Computed values

| crystal | space group | method | result |
|---|---|---|---|
| Ga2CuMg3 | Ibam | r²SCAN | Cu 3d PDOS at EF (states/eV/Cu atom) 0.095; Ga 4s PDOS at EF (states/eV/Ga atom) 0.051; Ga 4p PDOS at EF (states/eV/Ga atom) 0.56 |
| Nb2CoZn3 | P63/mmc | r²SCAN | Nb 4d PDOS at EF (states/eV/Nb atom) 1.22; Co 3d PDOS at EF (states/eV/Co atom) 0.59; Zn 3d PDOS at EF (states/eV/Zn atom) 0.020 |
| GaPd2Sc2 | C2/c | r²SCAN | Sc 3d PDOS at EF (states/eV/Sc atom) 0.79; Pd 4d PDOS at EF (states/eV/Pd atom) 0.17; Ga 4s PDOS at EF (states/eV/Ga atom) 0.026; Ga 4p PDOS at EF (states/eV/Ga atom) 0.63 |
| Rh4Ni2Hf2B | I4/mmm | r²SCAN | Hf 5d PDOS at EF (states/eV/Hf atom) 0.079; Ni 3d PDOS at EF (states/eV/Ni atom) 0.96; Rh 4d PDOS at EF (states/eV/Rh atom) 0.61; B 2p PDOS at EF (states/eV/B atom) 0.074 |
| Zn3Au2Pd2 | C2/m | r²SCAN | Pd 4d PDOS at EF (states/eV/Pd atom) 0.12; Au 5d PDOS at EF (states/eV/Au atom) 0.046; Zn 3d PDOS at EF (states/eV/Zn atom) 0.005 |
| Pd19Ge12 | C2 | r²SCAN | Pd 4d PDOS at EF (states/eV/Pd atom) 0.22; Ge 4s PDOS at EF (states/eV/Ge atom) 0.060; Ge 4p PDOS at EF (states/eV/Ge atom) 0.36 |
| ScHf5Ir6 | Immm | r²SCAN | Sc 3d PDOS at EF (states/eV/Sc atom) 1.01; Hf 5d PDOS at EF (states/eV/Hf atom) 0.70; Ir 5d PDOS at EF (states/eV/Ir atom) 0.35 |
| Cu2Bi2LaO4S2 | I4/mmm | r2SCAN+rVV10 | S 3p PDOS at EF (states/eV/S atom) 1.04 |
| GaV4Nb | Cmmm | r²SCAN | Nb 4d PDOS at EF (states/eV/Nb atom) 0.44; V 3d PDOS at EF (states/eV/V atom) 1.05; Ga 4s PDOS at EF (states/eV/Ga atom) 0.043; Ga 4p PDOS at EF (states/eV/Ga atom) 0.16 |
| Rh5Ge2Si | Pbam | r²SCAN | Rh 4d PDOS at EF (states/eV/Rh atom) 0.76; Ge 4s PDOS at EF (states/eV/Ge atom) 0.041; Ge 4p PDOS at EF (states/eV/Ge atom) 0.18; Si 3p PDOS at EF (states/eV/Si atom) 0.19 |
| NiPS | Pca21 | r²SCAN | Ni 3d PDOS at EF (states/eV/Ni atom) 0.48; P 3p PDOS at EF (states/eV/P atom) 0.24; S 3p PDOS at EF (states/eV/S atom) 0.14 |
| Ta3ZrN6 | P21/m | r²SCAN | Zr 4d PDOS at EF (states/eV/Zr atom) 0.15; Ta 5d PDOS at EF (states/eV/Ta atom) 0.36; N 2p PDOS at EF (states/eV/N atom) 0.056 |
| MnZr5 | Cmmm | r²SCAN | Zr 4d PDOS at EF (states/eV/Zr atom) 0.54; Mn 3d PDOS at EF (states/eV/Mn atom) 0.36 |
| Co8La3CaP8 | P4/mmm | r²SCAN | Ca 3d PDOS at EF (states/eV/Ca atom) 0.28; La 5d PDOS at EF (states/eV/La atom) 0.63; La 4f PDOS at EF (states/eV/La atom) 0.11; Co 3d PDOS at EF (states/eV/Co atom) 0.63; P 3p PDOS at EF (states/eV/P atom) 0.26 |
| MoTa3 | Pmma | r²SCAN | Ta 5d PDOS at EF (states/eV/Ta atom) 0.77; Mo 4d PDOS at EF (states/eV/Mo atom) 0.59 |
| Ru2Si | I4/mmm | r²SCAN | Ru 4d PDOS at EF (states/eV/Ru atom) 1.14; Si 3p PDOS at EF (states/eV/Si atom) 0.11 |
| CaSiB | P-6m2 | r²SCAN | Ca 3d PDOS at EF (states/eV/Ca atom) 0.48; Si 3p PDOS at EF (states/eV/Si atom) 0.14; B 2p PDOS at EF (states/eV/B atom) 0.19 |
| RuYB2 | Pnma | r²SCAN | Y 4d PDOS at EF (states/eV/Y atom) 0.43; Ru 4d PDOS at EF (states/eV/Ru atom) 1.30; B 2p PDOS at EF (states/eV/B atom) 0.32 |
| Al3Co8Fe4Si | R-3m | r²SCAN | Fe 3d PDOS at EF (states/eV/Fe atom) 0.071; Co 3d PDOS at EF (states/eV/Co atom) 0.14; Al 3p PDOS at EF (states/eV/Al atom) 0.20; Si 3p PDOS at EF (states/eV/Si atom) 0.19 |
| Al3Pd4Ti | R-3m | r²SCAN | Ti 3d PDOS at EF (states/eV/Ti atom) 1.57; Pd 4d PDOS at EF (states/eV/Pd atom) 0.24; Al 3p PDOS at EF (states/eV/Al atom) 0.30 |
| B20 nickel monosilicide | - | r²SCAN | Ni 3d PDOS at EF (states/eV/Ni atom) 0.34; Si 3p PDOS at EF (states/eV/Si atom) 0.13 |
| PbHg4Li5 | P4/mmm | r²SCAN | Hg 5d PDOS at EF (states/eV/Hg atom) 0.008; Pb 6s PDOS at EF (states/eV/Pb atom) 0.085; Pb 6p PDOS at EF (states/eV/Pb atom) 0.60 |
| Mn (manganese) | Im-3m | r²SCAN | Mn 3d PDOS at EF (states/eV/Mn atom) 0.51 |
| La2NiPt4Sb3 | P-4m2 | r²SCAN | La 5d PDOS at EF (states/eV/La atom) 0.60; La 4f PDOS at EF (states/eV/La atom) 0.091; Ni 3d PDOS at EF (states/eV/Ni atom) 0.80; Pt 5d PDOS at EF (states/eV/Pt atom) 0.30; Sb 5s PDOS at EF (states/eV/Sb atom) 0.027; Sb 5p PDOS at EF (states/eV/Sb atom) 0.32 |